Calculated properties

crystal & space group & system & theory & result & observed \\
\hline
BaHf$_2$O$_6$Pb & #123 & - & DFT (PBEsol) & lattice parameter a 4.127 Å; unit-cell parameter c 8.251 Å; density ρ 9.422 g/cc; nearest-neighbor distance averaged over all atoms 2.230 Å & - \\
KP2BiSe6 & P21 & - & PBE+D3(BJ) & calculated min. direct gap 1.895 eV & - \\
B4 MgO & - & under 3 GPa pressure & DFT (PBEsol) & total (electronic + ionic) dielectric constant 7 & MgO (phase not stated) at ambient pressure: static permittivity = 9.6 (single crystal, 77 K) \\
ScV2CoH6 & Amm2 & - & DFT-LDA & mean atomic volume 7 Å³/atom & - \\
CrNbO$_4$ & #119 & under biaxial strain of +2% in the (001) plane & r2SCAN meta-GGA & lattice parameter a 3.977 Å; unit-cell parameter c 9.288 Å; density ρ 4.722 g/cc; nearest-neighbor distance averaged over all atoms 1.977 Å; shortest Cr nearest-neighbour distance 1.996 Å; distance from Cr to its farthest first-shell neighbor 2.022 Å & - \\
CoGe$_2$IrSi$_2$ & #166 & - & SevenNet-l3i5 (machine-learned potential) & formation energy from the elements -0.3 eV atom⁻¹ & - \\
Ba$_2$O$_6$ReTi & #225 & - & DFT (PBEsol) & DOS near E$_F$ (about ±0.2 eV) 0.437 states/eV per atom; spin polarization near the Fermi level 11.38 %; maximum site-projected spin moment 0.159 μ_B & - \\
MgGaAlO4 & Imma & - & DFT (PBEsol) & calculated min. direct gap 3.897 eV & - \\